Computed values

* a-InGaZnO4 model prepared by cooling at 270 K/ps, Ga atom (bonded to 4 O; 3.49 Å from the defect) at an O vacancy (charge +2; the missing O was bonded to 2 In and 2 Zn; nearest metals In at 2.4 Å, Zn at 2.4 Å, In at 2.4 Å, Zn at 2.5 Å and Zn at 3.2 Å): r²SCAN (remark: not checked against measurements; a learned potential made the glass; without the cell's charged background, about 0.2 eV higher per unit of positive charge; with the core hole its sign may differ) initial-state Ga 1s binding-energy shift (relative to its element's mean in the defect-free film) -0.12 eV, initial-state Ga 1s binding-energy shift (relative to the same atom without the defect) 0.15 eV